First-principles data

Crystal  Case  Functional  Remark  Result
pristine C54 TiSi₂(001)  surface Ti atom (bonded to H and 8 Si, and to C of the adsorbate; level with the adsorbate-free surface's top heavy atom) beside intact adsorbed dicobalt hexacarbonyl tert-butylacetylene, coverage = 0.64/nm2  PBEsol ΔSCF on r2SCAN+rVV10 geometries  its lab check passed, but had no case like this; the thin slab distorts; the surface is metastable, as it has a lower form; partly dissociated, with a bond stretched by over 18%; its calibration, in a metal, may not carry over  binding energy of the Ti 2p3/2 photoemission line (zero at the Fermi level, calibrated using one measured line) 453.75 eV
pristine (101) facet of anatase TiO₂  surface Ti atom (bonded to 5 O, and to C of the adsorbate; 0.8 Å below the adsorbate-free surface's top heavy atom) beside intact adsorbed CO, coverage = 0.86/nm2  r2SCAN ΔSCF on r2SCAN+rVV10 geometries  its calibration, in a metal, may not carry over; less sure for a transition metal in a compound  E_B(Ti 2p3/2) (adsorbate-free surface E_vac = 0, calibrated to one experimental line) 463.38 eV
fully NH-covered TiN(111), with NH on the N sites that continue the bulk lattice  surface Ti atom (bonded to 3 N, and to 2 Cl of the adsorbate; 1.0 Å above the adsorbate-free surface's top heavy atom) beside reacted Cl2 (split into 2 × Cl (on Ti)), coverage = 1.08/nm2  PBEsol ΔSCF on r2SCAN+rVV10 geometries  its lab check passed, but had no case like this; an idealized termination; its calibration, in a metal, may not carry over; other products may be lower  binding energy of the Ti 2p3/2 photoemission line (zero at the Fermi level, calibrated using one measured line) 455.67 eV